At the HSE06 hybrid DFT level, β-hafnium nitride bromide shows a net moment of 0.00 μB per atom.

At the r2SCAN meta-GGA level, Lu3TlC (space group Pm-3m) shows a net moment of 0.00 μB per atom.

At the r2SCAN meta-GGA level, LaCuSeS (space group P1) shows a net moment of 0.00 μB per atom.

At the r2SCAN meta-GGA level, ReNi2Ir (space group Pmmn) shows a net moment of 0.00 μB per atom.

According to r2SCAN+rVV10, FeCl2F (space group Immm) has a net moment of 0.00 μB per atom.

According to r2SCAN meta-GGA, AlB2-type ThAl2 has a net moment of 0.00 μB per atom.

At the GGA-PBE level, CeCu2In (space group Fm-3m) shows a net moment of 0.00 μB per atom.

According to r2SCAN meta-GGA, TaW2Mo3P2 (space group I222) has a net moment of 0.00 μB per atom.